Computed values

* SiTe2, free-standing 2D crystal: DFT-PBE lattice parameter a 3.800 Å, out-of-plane distance between the outermost atoms 3.252 Å
* tantalum molybdenum sulfide TaMoS4 (space group P-6m2, hexagonal), I incorporated on the S sublattice (next to 3 Mo), on 1 of 36 sublattice sites: PBE+D3(BJ) lattice parameter a 3.234 Å, lattice parameter c 12.11 Å, average distance from the impurity site to the 3 nearest atoms 2.726 Å, ΔV_atom/V_atom 1.257 %
* SnZrGe2Si2N8 (space group Pm), Sb substituting for Ge (site 1 of 2), 1 in 6: DFT-PBE lattice parameter a 8.349 Å, length of lattice vector b 3.182 Å, lattice parameter c 8.357 Å, average distance from the impurity site to the 4 nearest atoms 2.096 Å, ΔV_atom/V_atom 1.783 %
* silver gallium aluminum sulfide Ag2GaAlS4 (space group I-4, tetragonal), Cd incorporated on the Ga sublattice, on 1 of 5 sublattice sites: DFT-PBEsol lattice parameter a 5.646 Å, lattice parameter c 10.56 Å, average distance from the impurity site to the 4 nearest atoms 2.488 Å, ΔV_atom/V_atom 1.090 %